DFT results

formula & symmetry & case & method & remark & result & experimental value \\
\hline
ZB Al0.75Sc0.25N:Zn,O (2.08% of cations replaced by Zn, 2.08% of anions by O) & - & stress-free, one quasi-random Al35Sc12ZnN47O cell & r²SCAN & not checked against measurements & cell length a 4.499 angstrom & - \\
wurtzite-structure AlN containing 4.17 at.% calcium and 2.08 at.% tantalum relative to total cations & - & stress-free, one quasi-random Al45Ca2TaN48 cell & r²SCAN & not checked against measurements & cell length a 3.144 angstrom; cell parameter c 5.013 angstrom & - \\
Ruddlesden-Popper phase Sr3Ti2O7 with 1 Ca substituted for Sr in a cell of 2 formula units & - & stress-free, space group P1, the ideal Ruddlesden-Popper cell's axes a ≤ b & GGA-PBEsol & not checked against measurements & a-axis length 3.882 angstrom; b 3.884 angstrom; unit-cell edge length c 20.025 angstrom; volume per f.u. 150.98 Å3; average bond angle at the anions bridging octahedra 172.7 degrees; maximum deviation from 90° of the angles between lattice vectors 0.2 degrees & - \\
wurtzite AlN with hafnium substituted on 6.25% of cation sites and a compensating cation-vacancy concentration of 2.08% of cation sites & - & stress-free, one quasi-random Al44Hf3N48 cell & DFT-LDA & not checked against measurements & cell length a 3.123 angstrom; cell parameter c 4.962 angstrom & - \\
rock salt AlN with Mg on 12.5% of the cation sites and Ti on 12.5% of the cation sites & - & stress-free, one quasi-random Al36Mg6Ti6N48 cell & r²SCAN & not checked against measurements & cell length a 4.103 angstrom & - \\
TiO2 (anatase, 12 f.u.) with Ti partially replaced by 4 Mg and 8 Ta & - & lowest arrangement found, stress-free, space group P-1, the ideal anatase cell's axes a ≤ b & DFT-LDA & not checked against measurements & a-axis length 3.855 angstrom; b 3.869 angstrom; unit-cell edge length c 9.936 angstrom; volume per f.u. 37.05 Å3; maximum deviation from 90° of the angles between lattice vectors 0.4 degrees & - \\
Ruddlesden-Popper Sr2TiO4 with 2 Sn for Ti in 4 formula units & - & lowest arrangement found, stress-free, space group P21/c, the ideal Ruddlesden-Popper cell's axes a ≤ b & GGA-PBEsol & not checked against measurements & a-axis length 3.973 angstrom; b 3.973 angstrom; unit-cell edge length c 12.468 angstrom; volume per f.u. 98.41 Å3; average bond angle at the anions bridging octahedra 174.5 degrees & - \\
polar orthorhombic (Pca21) ZrO2 with Ce on 12.5% of the cation sites & - & (111) film at +2% biaxial strain, one quasi-random Zr28Ce4O64 cell & r²SCAN & not checked against measurements & cell length a 5.369 angstrom; lattice parameter b 5.167 angstrom; cell parameter c 5.188 angstrom & - \\
Ta3Be2 intermetallic & P4/mbm & - & GGA-PBEsol & - & cell length a 6.446 angstrom; cell parameter along the c axis 3.3225 angstrom & a = 6.5, c = 3.32 Å (U3Si2 type) \\
wurtzite-structure AlN containing 25 at.% magnesium and 8.33 at.% molybdenum relative to total cations & - & stress-free, one quasi-random Al32Mg12Mo4N48 cell & GGA-PBEsol & not checked against measurements & cell length a 3.213 angstrom; cell parameter c 5.042 angstrom & - \\
AlN:In (16.7 cat%), layered hexagonal structure with the layers fixed flat & - & clamped to the wurtzite phase's (0001) plane at +2% biaxial strain, one quasi-random Al40In8N48 cell & r2SCAN+rVV10 & not checked against measurements & cell length a 3.235 angstrom; cell parameter c 4.521 angstrom & - \\
perovskite-structured KTaO3 & - & (001) film at +3% biaxial strain, space group Amm2, pseudocubic axes a ≤ b & r2SCAN+rVV10 & not checked against measurements & a-axis length 4.101 angstrom; b 4.101 angstrom; unit-cell edge length c 3.927 angstrom; volume per f.u. 66.06 Å3; average bond angle at the anions bridging octahedra 172.0 degrees & - \\
SrIn2 intermetallic & P6_3/mmc & - & r²SCAN & - & cell length a 5.035 angstrom; cell parameter along the c axis 8.144 angstrom & - \\
rock-salt phase of GaN containing 8.33 at.% Be (cation basis) and 8.33 at.% O (anion basis) & - & stress-free, one quasi-random Ga44Be4N44O4 cell & DFT-LDA & not checked against measurements & cell length a 4.173 angstrom & - \\
rutile-structured TiO2 with Ti-site Te substitution (2 in 8 f.u.) & - & one quasi-random cell, stress-free, space group Cm, the ideal rutile cell's axes a ≤ b & r2SCAN+rVV10 & not checked against measurements & a-axis length 4.677 angstrom; b 4.677 angstrom; unit-cell edge length c 3.090 angstrom; volume per f.u. 33.79 Å3; maximum deviation from 90° of the angles between lattice vectors 0.2 degrees & - \\
rutile phase of TiO2 & - & (101) film at +0.5% biaxial strain, space group P1, the ideal rutile cell's axes & GGA-PBEsol & not checked against measurements; its symmetry isn't settled & a-axis length 4.606 angstrom; b 4.616 angstrom; unit-cell edge length c 2.936 angstrom; volume per f.u. 31.22 Å3; maximum deviation from 90° of the angles between lattice vectors 0.4 degrees & - \\